Calculated properties

compound	symmetry	case	method	remark	result	experiment
hexagonal RbCdP	P63/mmc	-	r²SCAN+rVV10+SOC	-	formation energy per atom -0.45 eV atom⁻¹	-
trigonal CaRu2S6	P-31m	-	MACE-MPA-0 (machine-learned potential)	-	G_Hill 27.93 GPa; VRH Young's modulus 74.23 GPa; elastic stiffness c11 120.5 GPa; elastic stiffness c12 81.80 GPa; elastic stiffness c13 43.12 GPa; elastic stiffness c33 93.36 GPa	-
high-temperature tetragonal niobyl phosphate	-	(100) plane strained biaxially by +1.6%, remaining dimensions unchanged	DFT (r2SCAN)	-	lowest Γ-point phonon frequency excluding acoustic modes (imaginary reported as negative) 65.86 cm^-1	-
cubic arsenic dioxide	Im-3m	-	HSE06+D3(BJ)	-	calculated band gap 0.00 eV	-
monoclinic PbMg4S3Se2	C2/m	-	DFT (LDA)	doubtful	electron effective mass m* 0.28 m₀	-
orthorhombic W2IrPt	Pmmm	-	WC	-	formation energy per atom -0.25 eV atom⁻¹	-
CaMg5Ge2O2	Imm2	-	MACE-MPA-0 (machine-learned potential)	-	formation energy per atom -1.18 eV atom⁻¹	-
orthorhombic PbZn2Te3	Imm2	-	DD-r²SCANH	-	calculated band gap 1.69 eV	-
tetragonal aluminum orthoniobate	I-4m2	-	DFT (PBEsol)	-	εs 22.5	AlNbO4 (C2/m): static permittivity = 12 (ceramic, microwave frequency)
rhombohedral LaIrAs2	R-3m	-	DFT (r2SCAN)	without LO-TO splitting	ω_max(Γ) 215 cm^-1	-
rhombohedral Rb3YCl6	R-3	-	DFT (LDA)	-	electron effective mass m* 0.50 m₀	-
tetragonal CaMg2Au3	P4/mmm	-	DFT (PBEsol)	-	electronic density of states near the Fermi level (within about 0.2 eV) 0.359 states/eV per atom	-
tetragonal Ta5Pt2	I4/mmm	-	r²SCAN+rVV10	-	average volume per atom 17.1 Å^3/atom	-
orthorhombic TiTaWAl	Imm2	-	DFT (r2SCAN)	doubtful: differences from other cells or methods may come from unequal k-meshes, smearings or other settings	maximum zone-centre phonon frequency ω_max of the modelled cell 345.9 cm^-1	-
rhombohedral calcium hexafluoroplumbate(IV)	R-3	-	DFT (r2SCAN)	-	average volume per atom 12.5 Å^3/atom	-
rhombohedral NaScCu2Cl6	R-3	-	DFT (r2SCAN)	-	average volume per atom 22.7 Å^3/atom	-